Crystal & Symmetry & Case & Method & Remark & Result \\
\hline
amorphous InGaZnO$_4$ (a-InGaZnO$_4$) & - & O atom (neighbours Zn at 1.95 Å (which has 6 O), Ga at 1.95 Å (6 O), Zn at 2.00 Å (5 O), In at 2.17 Å (7 O)), pristine, quenched model 7 & HSE06 ΔSCF on r2SCAN geometries & not checked against measurements; a learned potential made the glass & O 1s core-level shift (CLS) from the mean O binding energy in the pristine film -0.84 eV \\
beta-Ga2O3 & C2/m & As on Ga's site, charge 0, on the Ga site with 6 O at 1.94 to 2.07 Å, atom: O with 2 Ga at 1.86 to 2.04 Å and 1 As at 1.91 Å, 1.9 Å from the defect & r2SCAN ΔSCF & such values missed their lab check & O 1s XPS chemical shift vs. the equivalent site in the defect-free crystal 0.32 eV; O 1s core-level binding energy shift relative to the average over O sites in the perfect crystal 0.10 eV; O 1s BE shift due to initial-state effects, relative to the same lattice site in the pristine bulk 0.65 eV; screening contribution to the O 1s binding-energy shift with respect to the corresponding site in the pristine crystal -0.33 eV \\
SnO(001) with an amorphous Al$_2$O$_3$ overlayer & - & mean line of the regular O atoms inside the amorphous Al2O3 in a stack & r2SCAN ΔSCF on HSE06+D3(BJ) geometries & one small model of the interface; includes this model's interface dipole & O 1s chemical shift from the average binding energy in the bulk-like region of the SnO 1.38 eV \\
OH-terminated amorphous Al$_2$O$_3$ (7.2 OH nm⁻²) & - & O atom (bonded to H and C, and to Al of the surface) of intact adsorbed iPrOH, θ = 0.90 nm⁻² & r2SCAN ΔSCF on r2SCAN+rVV10 geometries & not checked against measurements; one small patch, and a learned potential made the glass; the surface is metastable, as it has a lower form & core-level O 1s binding-energy shift (relative to O bonded to H and C in gaseous iPrOH) 0.96 eV; initial-state part of the O 1s shift (relative to O bonded to H and C in gaseous iPrOH) 2.17 eV; final-state (screening) part of the O 1s shift (relative to O bonded to H and C in gaseous iPrOH) -1.21 eV \\